Compound & Space group & System & Theory & Peak kinetic energy of any non-PKA atom (20.6 eV recoil) [eV] & Peak kinetic energy of any non-PKA atom (24.8 eV recoil) [eV] & Peak kinetic energy of any non-PKA atom (27.1 eV recoil) [eV] & Peak kinetic energy of any non-PKA atom (29.7 eV recoil) [eV] \\
\hline
cubic silicon (Si) & Fd-3m & Si PKA, struck atom bonded to 4 Si, 144 atoms per cell, 0 K, momentum transfer along [-0.04 -0.73 1], 35° off the direction to a bonded atom, Si lying 3.8 Å downrange at a lateral offset of 0.6 Å & r2SCAN molecular dynamics & 4.4 & 5.0 & 5.2 & 5.5 \\